{"formula": "Al3Ga3S6TeSe2", "sg": "Cm", "case": "+2% biaxial strain in the (001) plane", "xc": "TASK", "theoretical bandgap energy [eV]": 1.65}